Formula; Symmetry; System; Method; Result
BN; F-43m, #216; in tension along [111], other stresses relaxed; r²SCAN; "distance between the B-N neighbours that the load stretches most (at 0% tensile strain) 1.563 Å; distance between the B-N neighbours that the load stretches most (at 1% tensile strain) 1.579 Å; distance between the B-N neighbours that the load stretches most (at 2.5% tensile strain) 1.605 Å; distance between the B-N neighbours that the load stretches most (at 5% tensile strain) 1.653 Å; distance between the B-N neighbours that the load stretches most (at 7.5% tensile strain) 1.712 Å; distance between the B-N neighbours that the load stretches most (at 8.8% tensile strain) 1.751 Å"
AlN; P6_3mc, #186; ordered alloy with boron at a site fraction x = 1/6 on the aluminum sublattice, wurtzite structure, neutral Al5BN6 cell of symmetry P31m, in shear on (10-10) along [-12-10], other stresses relaxed; r²SCAN; "distance between the B-N neighbours that the load stretches most (at 0% shear strain) 1.646 Å; distance between the B-N neighbours that the load stretches most (at 1.4% shear strain) 1.656 Å; distance between the B-N neighbours that the load stretches most (at 3.5% shear strain) 1.670 Å; distance between the B-N neighbours that the load stretches most (at 7% shear strain) 1.695 Å; distance between the B-N neighbours that the load stretches most (at 10.5% shear strain) 1.722 Å; distance between the B-N neighbours that the load stretches most (at 14% shear strain) 1.753 Å"